Calculated properties

Compound & Space group & Case & Functional & Remark & Result \\
\hline
orthorhombic Hf$_{2}$O$_{8}$SiSn & Cmm2 & - & DFT (PBE) & - & atomic volume 11.4 A^3/atom \\
rhombohedral FePt & R$\bar{3}$m & -2% (0001) biaxial strain & DFT (PBEsol) & not the ground state; doubtful & total energy per atom referenced to zero strain 18.22 meV per atom \\
tetragonal AsB$_{2}$N & P$\bar{4}$m2 & - & PW91 & - & E$_{f}$ -0.06 eV per atom \\
Pb2InVO6 & Pmm2 & +1% biaxial strain in the (001) plane & rev-vdW-DF2 & - & longest O bond length in the first coordination shell 2.361 angstrom; strain perpendicular to the (001) plane -1.666 % \\
monoclinic PtSi$_{4}$Ti$_{3}$ & Pm & - & MACE-MPA-0 (machine-learned potential) & - & atomic volume 14.6 A^3/atom \\
hcp aluminium & - & - & DFT (PBEsol) & - & lowest Γ-point phonon frequency excluding acoustic modes (imaginary reported as negative) 145.3 cm⁻¹ \\
In2BN3 & Cmc21 & - & DFT (PBE) & doubtful: it includes the strain energy of another functional's geometry & E$_{f}$ -0.25 eV per atom \\
Cu2AgSn & Fm-3m & - & DFT (PBEsol) & - & lowest Γ-point phonon frequency excluding acoustic modes (imaginary reported as negative) 120.8 cm⁻¹ \\